First-principles data

| crystal | symmetry | method | result |
|---|---|---|---|
| LiCe2MnS5 | Cmc2_1, No. 36 | HSE06 | calculated smallest direct band-gap energy E_g,dir 0.83 eV |
| YAcWO6 | P312, No. 149 | HSE06 | calculated smallest direct band-gap energy E_g,dir 4.69 eV; bandgap calculated with spin–orbit coupling (SOC) 4.60 eV; calculated minimum direct band gap with spin-orbit coupling 4.60 eV |
| Ca2Ce3NpN6 | C2/m, No. 12 | HSE06 | calculated smallest direct band-gap energy E_g,dir 0.21 eV |
| MgRu2O6 | P321 | HSE06 | calculated smallest direct band-gap energy E_g,dir 1.16 eV |
| FrCuNpSe3 | Cmcm, No. 63 | HSE06 | calculated smallest direct band-gap energy E_g,dir 2.01 eV |
| CsAlSiO4 | Pna21 | HSE06 | calculated smallest direct band-gap energy E_g,dir 6.40 eV; bandgap calculated with spin–orbit coupling (SOC) 6.40 eV |
| SrYb(OH)2Br2 | P3m1, No. 156 | HSE06 | calculated smallest direct band-gap energy E_g,dir 2.30 eV; bandgap calculated with spin–orbit coupling (SOC) 1.61 eV; calculated minimum direct band gap with spin-orbit coupling 1.69 eV |
| Yb4OCl6 | P6_3mc, No. 186 | HSE06 | calculated smallest direct band-gap energy E_g,dir 3.04 eV; bandgap calculated with spin–orbit coupling (SOC) 2.41 eV; calculated minimum direct band gap with spin-orbit coupling 2.41 eV |